Relaxed structures from a DFT study of the aqueous cleavage of the Si-O bond of Si(OH)2-O in the ring Si(OH)2O(SiH2O)2 (a cluster model of strained SiO2) by water (helped by NH3); 3 further explicit waters

They can include metastable forms and fragments. Learned potentials proposed many of the starting structures.

The reactants' complex (17 H, 1 N, 9 O and 3 Si atoms, singlet), relaxed in B3LYP-D4 in a continuum of water:
30
pbc="F F F"
O -0.276 -1.318 0.878
Si -1.162 -0.012 0.815
O -2.396 -0.047 -0.267
O -0.204 1.321 0.445
Si 0.149 2.73 1.218
O -0.76 2.774 2.596
Si -1.825 1.696 3.256
O -1.877 0.399 2.251
O 0.093 -2.696 -1.329
N 2.352 -0.852 0.823
O -1.458 -0.943 -2.689
O 0.541 1.007 -2.356
O 2.32 -1.13 -2.022
H 2.549 -0.9 -0.201
H -2.175 -0.373 -1.173
H -0.21 3.875 0.357
H 1.581 2.757 1.578
H -1.335 1.283 4.586
H -3.158 2.323 3.345
H 2.908 -1.554 1.319
H -0.079 -2.239 -0.444
H 2.592 0.078 1.179
H -0.084 -3.639 -1.196
H 1.3 -1.041 0.945
H -2.005 -1.266 -3.421
H -0.948 -1.721 -2.348
H -0.196 0.419 -2.63
H 0.34 1.213 -1.422
H 1.786 -0.321 -2.203
H 1.635 -1.821 -1.89

The products' complex (17 H, 1 N, 9 O and 3 Si atoms, singlet), relaxed in B3LYP-D4 in a continuum of water:
30
pbc="F F F"
O -1.256 1.05 -0.697
Si -1.533 -0.545 -0.804
O -1.142 -1.349 0.573
O -0.656 -1.249 -1.982
Si 0.752 -1.341 -2.817
O 1.534 0.089 -2.805
Si 2.13 1.323 -1.856
O 1.179 1.646 -0.609
O 1.411 -2.372 0.998
N 1.533 0.426 1.761
O -2.278 2.341 1.499
O -3.131 -0.67 -1.142
O -1.197 0.205 2.774
H -0.25 1.343 -0.674
H -1.24 -0.858 1.432
H 1.596 -2.383 -2.188
H 0.429 -1.686 -4.216
H 3.487 0.889 -1.413
H 2.279 2.469 -2.793
H 0.644 0.47 2.29
H 1.837 -2.617 0.162
H -3.244 2.393 1.439
H 1.724 -0.572 1.55
H 1.43 0.954 0.837
H -1.986 1.949 0.641
H 2.293 0.821 2.321
H -1.684 1.011 2.464
H -3.547 -1.544 -1.113
H 0.488 -2.135 0.754
H -1.601 -0.056 3.616

An intermediate (17 H, 1 N, 9 O and 3 Si atoms, singlet), relaxed in B3LYP-D4 in a continuum of water:
30
pbc="F F F"
O 0.054 -1.086 -0.726
Si -0.018 -0.207 0.707
O 1.395 0.241 1.502
O -1.488 0.443 1.152
Si -2.823 0.077 2.016
O -2.592 -1.391 2.733
Si -1.262 -2.379 2.632
O -0.174 -1.656 1.676
O 0.209 1.326 -0.302
N -1.779 1.854 -1.869
O 2.373 1.564 -1.846
O 3.848 0.552 0.252
O 1.148 -0.524 -3.173
H -1.499 2.357 -2.715
H 1.609 -0.379 2.215
H -3.035 1.1 3.061
H -3.994 -0.003 1.116
H -1.693 -3.679 2.069
H -0.724 -2.574 3.998
H 0.735 -0.775 -2.311
H 1.044 1.428 -0.848
H -2.232 0.989 -2.174
H -0.608 1.554 -0.948
H -2.496 2.42 -1.408
H 1.684 -1.289 -3.43
H -0.026 -2.04 -0.579
H 3.032 1.181 -1.221
H 2.995 0.413 0.728
H 4.213 -0.337 0.126
H 2.103 0.819 -2.433

An intermediate (17 H, 1 N, 9 O and 3 Si atoms, singlet), relaxed in B3LYP-D4 in a continuum of water:
30
pbc="F F F"
O 1.223 -1.587 0.997
Si 1.035 -0.002 0.416
O 2.388 0.939 0.041
O 1.08 0.626 2.085
Si 0.062 1.196 3.2
O -1.43 1.392 2.494
Si -1.835 1.111 0.919
O -0.525 0.551 0.134
O 0.204 1.05 -3.235
N -1.351 -1.942 -1.685
O -1.205 -2.955 0.956
O 1.019 -0.62 -1.248
O 2.143 2.763 -2.076
H 1.404 -1.595 1.949
H 2.7 1.434 0.814
H 0.508 2.514 3.711
H -0.097 0.254 4.334
H -2.282 2.377 0.299
H -2.918 0.104 0.878
H -0.689 1.337 -2.995
H 0.476 0.434 -2.506
H -1.507 -2.391 -0.756
H -2.094 -1.264 -1.875
H -1.345 -2.652 -2.424
H -1.777 -2.504 1.595
H -0.332 -2.503 1.034
H -0.419 -1.45 -1.633
H 1.832 -1.074 -1.511
H 1.449 2.304 -2.595
H 2.282 2.152 -1.319
